Simulation summary

We ran DFT (r2SCAN) on the (021) facet of TlFe2Se2 (Cmcm) (half a layer of Fe termination above Se) and found that its surface LUMO depth below the bulk conduction band minimum is 0.16 eV and its half the trace of the surface stress tensor (tensile positive) is 0.2 N/m.

When the (010) surface of Ag2SO3 (P21/c) (ending in Ag over Ag and O) is calculated with DFT (r2SCAN), the surface LUMO depth below the bulk conduction band minimum is 0.16 eV and the half the trace of the surface stress tensor (tensile positive) is -0.8 N/m.